BeCN2 (space group I-4m2) was studied in PET-OMat-S (machine-learned potential), where its Voigt–Reuss–Hill shear modulus equals 36.90 GPa, its isotropic Young's modulus in the Voigt–Reuss–Hill (VRH) scheme equals 100.3 GPa, its elastic modulus C11 equals 203.9 GPa, its elastic modulus C12 equals 6.45 GPa, its elastic modulus C13 equals 81.59 GPa and its elastic modulus C33 equals 445.6 GPa.

Within SevenNet-0 (machine-learned potential), the lanthanum lutetium indium nitride La5LuIn2N2 (space group I4/mmm, tetragonal) is found to have a Voigt–Reuss–Hill shear modulus of 24.22 GPa, an isotropic Young's modulus in the Voigt–Reuss–Hill (VRH) scheme of 65.40 GPa, an elastic modulus C11 of 94.09 GPa, an elastic modulus C12 of 58.92 GPa, an elastic modulus C13 of 54.60 GPa and an elastic modulus C33 of 137.9 GPa.

Within PET-OMAD-S (machine-learned potential), ScHf3Ti2 intermetallic (space group Amm2, orthorhombic) is found to have a Voigt–Reuss–Hill shear modulus of 41.06 GPa, an isotropic Young's modulus in the Voigt–Reuss–Hill (VRH) scheme of 106.4 GPa, a highest zone-center phonon frequency of the computed cell of 225.7 cm⁻¹, a ΔH_mix relative to ScTi5 (P-62m) and ScHf5 (P-62m) of 30.73 meV per atom, a Poisson's ratio (Voigt–Reuss–Hill average) of 0.296 and a polycrystalline P-wave velocity of 3.909 km/s.

LaPtGe3 (space group I4mm) was studied in MACE-MPA-0 (machine-learned potential), where its Voigt–Reuss–Hill shear modulus equals 36.12 GPa, its isotropic Young's modulus in the Voigt–Reuss–Hill (VRH) scheme equals 96.24 GPa, its elastic modulus C11 equals 143.7 GPa, its elastic modulus C12 equals 69.62 GPa, its elastic modulus C13 equals 73.95 GPa and its elastic modulus C33 equals 138.7 GPa.

the magnesium indium hafnium oxide MgIn2HfO6 (space group R3, rhombohedral) was studied in MACE-MPA-0 (machine-learned potential), where its Voigt–Reuss–Hill shear modulus equals 67.35 GPa, its isotropic Young's modulus in the Voigt–Reuss–Hill (VRH) scheme equals 175.5 GPa, its elastic modulus C11 equals 259.4 GPa, its elastic modulus C12 equals 119.6 GPa, its elastic modulus C13 equals 92.31 GPa and its elastic modulus C33 equals 217.1 GPa.

Within DFT-PBEsol, Na4Au2PSb (space group Amm2, orthorhombic) is found to have a Voigt–Reuss–Hill shear modulus of 15.99 GPa, an isotropic Young's modulus in the Voigt–Reuss–Hill (VRH) scheme of 41.04 GPa, a Poisson's ratio (Voigt–Reuss–Hill average) of 0.283, a polycrystalline P-wave velocity of 3.041 km/s and a S-wave velocity of the polycrystalline material of 1.673 km/s.

AlRuGa intermetallic (space group Cmcm, orthorhombic) was studied in DFT-HSE06, where its Voigt–Reuss–Hill shear modulus equals 134.5 GPa, its isotropic Young's modulus in the Voigt–Reuss–Hill (VRH) scheme equals 325.4 GPa, its Poisson's ratio (Voigt–Reuss–Hill average) equals 0.210, its polycrystalline P-wave velocity equals 6.778 km/s, its S-wave velocity of the polycrystalline material equals 4.109 km/s and its Debye temperature (elastic) equals 564.4 K.

Ti4CoAg intermetallic (space group P4/mmm, tetragonal) was studied in EAM (force field) (remark: doubtful: it relaxed to a cell whose proportions differ from the given one's by over 8%), where its Voigt–Reuss–Hill shear modulus equals 35.40 GPa, its isotropic Young's modulus in the Voigt–Reuss–Hill (VRH) scheme equals 95.75 GPa, its elastic modulus C11 equals 151.0 GPa, its elastic modulus C12 equals 65.89 GPa, its elastic modulus C13 equals 102.9 GPa and its elastic modulus C33 equals 131.1 GPa.

Within DFT-PBEsol, Hg3ZnSeTe3 (space group Pmm2, orthorhombic) is found to have a Voigt–Reuss–Hill shear modulus of 15.74 GPa, an isotropic Young's modulus in the Voigt–Reuss–Hill (VRH) scheme of 42.39 GPa, a Poisson's ratio (Voigt–Reuss–Hill average) of 0.346, a polycrystalline P-wave velocity of 2.992 km/s, a S-wave velocity of the polycrystalline material of 1.451 km/s and a Debye temperature (elastic) of 154.0 K.

Within PET-OMat-S (machine-learned potential), TaVMn4Ga2 intermetallic (space group I4/mmm, tetragonal) is found to have a Voigt–Reuss–Hill shear modulus of 88.71 GPa, an isotropic Young's modulus in the Voigt–Reuss–Hill (VRH) scheme of 221.2 GPa, a highest zone-center phonon frequency of the computed cell of 288.7 cm⁻¹, a Poisson's ratio (Voigt–Reuss–Hill average) of 0.247, a polycrystalline P-wave velocity of 5.320 km/s and a S-wave velocity of the polycrystalline material of 3.084 km/s.

Within PET-MAD-S 1.6 (machine-learned potential), Ta3Rh5 (space group Amm2) is found to have a Voigt–Reuss–Hill shear modulus of 74.61 GPa, an isotropic Young's modulus in the Voigt–Reuss–Hill (VRH) scheme of 200.3 GPa, a Poisson's ratio (Voigt–Reuss–Hill average) of 0.343, a polycrystalline P-wave velocity of 4.631 km/s, a S-wave velocity of the polycrystalline material of 2.267 km/s and a Debye temperature (elastic) of 306.6 K.

ZrMoCN (space group P31m, trigonal) was studied in PET-OMAD-S (machine-learned potential), where its Voigt–Reuss–Hill shear modulus equals 115.6 GPa, its isotropic Young's modulus in the Voigt–Reuss–Hill (VRH) scheme equals 300.8 GPa, its elastic modulus C11 equals 369.3 GPa, its elastic modulus C12 equals 210.2 GPa, its elastic modulus C13 equals 148.6 GPa and its elastic modulus C33 equals 525.4 GPa.

Al6NP4As (space group P3m1, trigonal) was studied in PET-OMAD-S (machine-learned potential), where its Voigt–Reuss–Hill shear modulus equals 35.16 GPa, its isotropic Young's modulus in the Voigt–Reuss–Hill (VRH) scheme equals 93.01 GPa, its elastic modulus C11 equals 129.9 GPa, its elastic modulus C12 equals 72.72 GPa, its elastic modulus C13 equals 51.21 GPa and its elastic modulus C33 equals 179.5 GPa.

Within PET-MAD-S 1.6 (machine-learned potential), Ga5P2As2Sb (space group R3m, rhombohedral) is found to have a Voigt–Reuss–Hill shear modulus of 40.76 GPa, an isotropic Young's modulus in the Voigt–Reuss–Hill (VRH) scheme of 101.0 GPa, an elastic modulus C11 of 123.3 GPa, an elastic modulus C12 of 37.48 GPa, an elastic modulus C13 of 30.32 GPa and an elastic modulus C33 of 139.0 GPa.

Within PET-OMat-S (machine-learned potential), MgMoRu2 (space group P4/mmm) is found to have a Voigt–Reuss–Hill shear modulus of 89.94 GPa, an isotropic Young's modulus in the Voigt–Reuss–Hill (VRH) scheme of 228.6 GPa, an elastic modulus C11 of 293.8 GPa, an elastic modulus C12 of 146.1 GPa, an elastic modulus C13 of 96.18 GPa and an elastic modulus C33 of 248.9 GPa.

Within DFT-PBEsol, Na2LiTaSSe3 (space group Cm, monoclinic) is found to have a Voigt–Reuss–Hill shear modulus of 3.70 GPa, an isotropic Young's modulus in the Voigt–Reuss–Hill (VRH) scheme of 9.70 GPa, a highest zone-center phonon frequency of the computed cell of 431.4 cm⁻¹, a ΔH_mix relative to Li3TaSSe3 (R3m) and Na3TaSSe3 (R3m) of -4.021 meV per atom, a Poisson's ratio (Voigt–Reuss–Hill average) of 0.312 and a polycrystalline P-wave velocity of 2.226 km/s.

Ta2NbV3AsP5 (space group Cm) was studied in SevenNet-0 (machine-learned potential), where its Voigt–Reuss–Hill shear modulus equals 63.31 GPa, its isotropic Young's modulus in the Voigt–Reuss–Hill (VRH) scheme equals 168.3 GPa, its highest zone-center phonon frequency of the computed cell equals 352.3 cm⁻¹, its ΔH_mix relative to Ta2Nb4AsP5 (Cm) and Ta2V4AsP5 (Cm) equals -3.278 meV per atom, its Poisson's ratio (Voigt–Reuss–Hill average) equals 0.329 and its polycrystalline P-wave velocity equals 5.685 km/s.

Within DFT-PBEsol, the copper gallium aluminum oxide Cu2GaAlO4 (space group Pnnm, orthorhombic) is found to have a Voigt–Reuss–Hill shear modulus of 71.89 GPa, an isotropic Young's modulus in the Voigt–Reuss–Hill (VRH) scheme of 189.6 GPa, a Poisson's ratio (Voigt–Reuss–Hill average) of 0.319, a polycrystalline P-wave velocity of 6.864 km/s and a S-wave velocity of the polycrystalline material of 3.538 km/s.

Ru4CuPtAl6 intermetallic (space group C2/m, monoclinic) was studied in MACE-MPA-0 (machine-learned potential), where its Voigt–Reuss–Hill shear modulus equals 112.0 GPa, its isotropic Young's modulus in the Voigt–Reuss–Hill (VRH) scheme equals 282.9 GPa, its highest zone-center phonon frequency of the computed cell equals 351.8 cm⁻¹, its ΔH_mix relative to Ru2PtAl3 (Cmmm) and Ru2CuAl3 (Cmmm) equals -2.402 meV per atom, its Poisson's ratio (Voigt–Reuss–Hill average) equals 0.263 and its polycrystalline P-wave velocity equals 6.431 km/s.

Within PET-OMat-S+D3(BJ) (machine-learned potential), the potassium lithium zirconium telluride K2Li2ZrTe4 (space group C222, orthorhombic) is found to have a Voigt–Reuss–Hill shear modulus of 8.86 GPa, an isotropic Young's modulus in the Voigt–Reuss–Hill (VRH) scheme of 22.50 GPa, a Poisson's ratio (Voigt–Reuss–Hill average) of 0.271, a polycrystalline P-wave velocity of 2.657 km/s, a S-wave velocity of the polycrystalline material of 1.490 km/s and a Debye temperature (elastic) of 155.4 K.

Within MACE-MPA-0 (machine-learned potential), RhCuAl2 (space group P4/mmm) is found to have a Voigt–Reuss–Hill shear modulus of 61.81 GPa, an isotropic Young's modulus in the Voigt–Reuss–Hill (VRH) scheme of 165.5 GPa, an elastic modulus C11 of 288.6 GPa, an elastic modulus C12 of 81.17 GPa, an elastic modulus C13 of 143.7 GPa and an elastic modulus C33 of 226.4 GPa.

BaMg2P2O8 (space group P-3, trigonal) was studied in PET-MAD-S 1.6 (machine-learned potential), where its Voigt–Reuss–Hill shear modulus equals 25.72 GPa, its isotropic Young's modulus in the Voigt–Reuss–Hill (VRH) scheme equals 68.96 GPa, its elastic modulus C11 equals 115.6 GPa, its elastic modulus C12 equals 56.96 GPa, its elastic modulus C13 equals 51.18 GPa and its elastic modulus C33 equals 101.6 GPa.

V5Cu intermetallic (space group Cmmm, orthorhombic) was studied in MACE-MPA-0 (machine-learned potential), where its Voigt–Reuss–Hill shear modulus equals 46.45 GPa, its isotropic Young's modulus in the Voigt–Reuss–Hill (VRH) scheme equals 125.8 GPa, its Poisson's ratio (Voigt–Reuss–Hill average) equals 0.355, its polycrystalline P-wave velocity equals 5.539 km/s, its S-wave velocity of the polycrystalline material equals 2.627 km/s and its Debye temperature (elastic) equals 373.4 K.

Within MACE-MPA-0 (machine-learned potential), HfAgSn (space group P63mc) is found to have a Voigt–Reuss–Hill shear modulus of 44.24 GPa, an isotropic Young's modulus in the Voigt–Reuss–Hill (VRH) scheme of 115.2 GPa, an elastic modulus C11 of 161.5 GPa, an elastic modulus C12 of 80.51 GPa, an elastic modulus C13 of 73.65 GPa and an elastic modulus C33 of 112.5 GPa.